Computed values

[HSE06 ΔSCF on r2SCAN geometries] InGaZnO4 (amorphous), O atom (of a hydroxyl; neighbours Zn at 2.03 Å (which has 3 O), In at 2.26 Å (5 O), In at 2.27 Å (6 O); H at 0.987 Å; 0.99 Å from the defect) at an O vacancy holding two H (charge +2; as one H on metal and a hydroxyl; the missing O was bonded to 3 In and 1 Zn; nearest metals In at 1.8 Å, Zn at 2.0 Å, In at 2.4 Å, In at 2.6 Å and Ga at 3.5 Å) (remark: a learned potential made the glass; includes a lasting rearrangement of the glass; without the cell's charged background, about 0.2 eV higher per unit of positive charge): core-level O 1s binding-energy shift (relative to its element's mean in the defect-free film) = 1.97 eV